Calculated properties

compound; space group; method; result
Pd₄Ir₄Ge; I4/mmm, No. 139; r2SCAN meta-GGA; "density 16.15 g/cm3; E_compound − E_competing phases 305 meV per atom; cohesive energy per atom 5.32 eV/atom; electronic DOS g(E_F) 0.95 per eV per atom"
AlBe₃CuO₅; P3m1, No. 156; r²SCAN+U; "density 4.09 g/cm3; E_compound − E_competing phases 12 meV per atom"
NbMgB₄; P6/mmm, No. 191; r2SCAN meta-GGA; "density 4.71 g/cm3; E_compound − E_competing phases 11 meV per atom; cohesive energy per atom 6.00 eV/atom; electronic DOS g(E_F) 0.34 per eV per atom"
La2Ge3Te5Se3S2; Pmn21; vdW-DF3-opt2; "density 5.91 g/cm3; E_compound − E_competing phases 46 meV per atom; electronic DOS g(E_F) 0.15 per eV per atom"